DFT results

We ran PBEsol+D3(BJ) on trigonal InGa₂N₃ [P3m1] (ε_biax = +2.4% in the (0001) plane) and found that its atomic volume is 13 Å³ per atom.
We ran DFT-PBEsol on Ru5Ni [P-6m2] and found that its elastic stiffness coefficient c33 is 601.6 GPa, its elastic stiffness coefficient c44 is 151.3 GPa, its Poisson's ratio (Voigt–Reuss–Hill average) is 0.270, its isotropic aggregate V_P is 6.771 km/s, its shear sound speed (polycrystalline) is 3.803 km/s and its Debye temperature from elastic constants is 536.8 K.